| Formula | System | Functional | Remark | E$_{ads}$ (negative for stable adsorption) [eV] | E$_{ads}$ (vs. ½ H$_2$) [eV] |
|---|---|---|---|---|---|
| atomic H adsorbed on α-quartz SiO2(0001) with 9.7 geminal silanols per nm² | coverage 0.70 per nm² | ωB97M-V//r²SCAN+rVV10 | the same calculation in r2SCAN+rVV10 missed its lab check | 0.03 | 2.39 |